Computed values

CdSe, (110) film, about 9 Å thick, with S for the outermost Se | GGA-PBE | ionization energy 5.85 eV
titanium hafnium niobium carbide TiHf₃NbC₅ [No. 8], neutral vacancy on the carbon sublattice (V_C) (site 4 of 5), 30-atom supercell | GGA-PBEsol | density of states within about 0.4 eV of the Fermi level 0.247 states/eV per atom
titanium indium nitride Ti₂InN₃ [No. 164], neutral indium-on-titanium antisite defect (In_Ti), 24-atom supercell | GGA-PBEsol | mean outward shift of the defect site's first shell of neighbours 0.077 Å | largest shift of a host atom 0.099 Å
rock-salt lanthanum monosulfide (001) surface, 14.5 Å thick layer | GGA-PBEsol | work function 2.28 eV; vs expt.: LaS (phase not stated): work function 4.15 eV (1700 K, thermionic emission)